Computed values

compound, symmetry, method, λ at the reflectance dip [nm], R at the reflectance dip [%]
ScCu2Zn9, I41/amd, r²SCAN, 510, 57
Sc3Ti2TaN6, C2/m, r²SCAN, 410, 15
Ba3AgAs4, Immm, r²SCAN+rVV10, 530, 27
YPd3In2, P-3m1, r²SCAN, 450, 33
Sc3Pd4Zn, R-3m, r²SCAN, 440, 26
SrRuAl4, Pmma, r²SCAN, 710, 40
Nb4SnC2P, P-6m2, r²SCAN, 600, 49
NiAl2, I4/mcm, r²SCAN, 470, 47
Ag4AuZn5, P4/mmm, r²SCAN, 530, 57
Ca2Ga3Ge, Pmm2, r²SCAN, 410, 41
Zr10MoBi5, I422, r²SCAN, 410, 42
Hf5Ru4In, P4/mmm, r²SCAN, 430, 46
Ti2TaC3, Pnma, r²SCAN, 740, 32
Hf3Pt4, R-3, r²SCAN, 400, 40
Cu5Au2Al2, C2/m, r²SCAN, 400, 40
Sc2Ir4GaAl, P4/mmm, r²SCAN, 440, 32
CaCu2Ge2, P4/nmm, r²SCAN, 460, 29
CaLa3Rh8, R3m, r²SCAN, 480, 50
CaCuSi2, Cmcm, r²SCAN, 490, 44
Hf2GaAl5, Pbam, r²SCAN, 560, 44
RhZn2Al, I-4m2, r²SCAN, 550, 42
Zr3Au4Ge2, P-62m, r²SCAN, 690, 47
Mn5Co3, Cmmm, r²SCAN, 540, 51
Y4AgZn3, P4/mmm, r²SCAN, 390, 44